Simulation summary

Compound	Case	Theory	Remark	Shortest Si-Ni distance (adsorbate Si, surface Ni) [Å]	Shortest H-Ni distance (adsorbate H, surface Ni) [Å]	Maximum Si-H bond length within the adsorbate [Å]	Si–Si bond length in the adsorbate [Å]
adsorbed Si2H6 on the Ni-terminated δ-phase Ni2Si(100) slab (lattice parameters b < a < c) with a preadsorbed Cl coverage of 5.7 nm⁻²	1.05 nm² cell	rev-vdW-DF2	the layer rearranges into a higher form than its reference, and a lower one may exist; it may split as it lands	2.29	1.55	1.73	2.36